DFT results

r²SCAN+rVV10 run on YH2Br (P-3m1, trigonal) finished: rms vibrational amplitude of yttrium in the c direction at 298 K = 0.093 Å, root-mean-square displacement of yttrium perpendicular to the c axis at 298 K = 0.075 Å, rms vibrational amplitude of hydrogen in the c direction at 298 K = 0.166 Å, root-mean-square displacement of hydrogen perpendicular to the c axis at 298 K = 0.143 Å, rms vibrational amplitude of bromine in the c direction at 298 K = 0.096 Å, root-mean-square displacement of bromine perpendicular to the c axis at 298 K = 0.100 Å